First-principles data

When the etch step *Zr + *OH + HBr(g) → *Zr-Br + H2O(g) (HBr turning OH into H2O; once the site has reacted with 1 HBr) on clean m-ZrO2(-111) (cell area 1.33 nm²) is calculated with RPBE//r2SCAN+rVV10 (remark: not checked against measurements), the activation energy from the adsorbed state is 0.06 eV, the energy of the transition state relative to the isolated reactants is 0.11 eV, the backward barrier from the adsorbed product state is 0.32 eV and the Ea,overall (largest rise from any state to a later one, incl. desorption) is 0.11 eV. When C15 YAl2 (J ⟂ [110] within the (001) surface plane, single crystal, Fuchs-Sondheimer-type diffuse surfaces with p = 0) is calculated with r2SCAN + a Boltzmann size-effect model (remark: not checked against measurements; its bulk resistivity comes from a calculation that missed its lab check), the resistivity at 295 K for a film thickness of 5 nm is 45.3 μΩ-cm, the resistivity at 295 K for a film thickness of 10 nm is 37.2 μΩ-cm and the resistivity at 295 K for a film thickness of 20 nm is 32.6 μΩ-cm.